Computed values

At the r2SCAN level, a-HfO<sub>2</sub> covered by Re (remark: a learned potential made the glass) shows a work function of the parted electrode of 4.535 eV and a unrelaxed work of separation of 2.773 J/m².
At the HSE06 with spin–orbit coupling level, In0.375Al0.25Ga0.375As/GaAs0.3125Sb0.6875 on InP(001) shows an electron barrier from the first layer into the second of 0.319 eV, a hole barrier from the first layer into the second of -0.664 eV, a calculated first layer's gap of 0.997 eV and a calculated second layer's gap of 0.652 eV.
According to r2SCAN+rVV10, the IrF<sub>3</sub>(10-14) (R-3c)/BaSnO<sub>3</sub>(110) (Pm-3m) interface has a work of separation of 2.91 J/m², a shortest distance across of 1.97 Å and an interface dipole of 2.10 eV.
At the r2SCAN+rVV10 level, the VFeSb(100) (F-43m)/NiO(100) (Fm-3m) interface shows a shortest distance across of 1.86 Å and an interface dipole of -0.15 eV.
According to r2SCAN with HSE06 band edges, HfNi<sub>2</sub>Ga on an O-terminated diamond(001) substrate (remark: this method failed its lab check) has an electron barrier of 2.96 eV and a hole barrier of 2.34 eV.
At the r2SCAN with hybrid band edges level, the a-Al<sub>0.6</sub>La<sub>0.4</sub>O<sub>1.5</sub>/MoS<sub>2</sub> monolayer interface (remark: a learned potential made the glass; this method failed its lab check) shows an electron barrier of 3.231 eV and a hole barrier of 1.006 eV.
At the HSE06 level, a ZnTe(110) (F-43m)/InGaAs<sub>2</sub>(100) (P-4m2) [zincblende (110)] stack (remark: not checked against measurements) shows a valence offset (film less substrate) of -0.18 eV and a conduction offset (film less substrate) of 1.27 eV.
At the r2SCAN+rVV10 level, the ScB<sub>2</sub>(0001) (P6/mmm)/CoAl<sub>2</sub>O<sub>4</sub>(111) (Fd-3m) interface shows a shortest distance across of 1.39 Å and an interface dipole of -0.21 eV.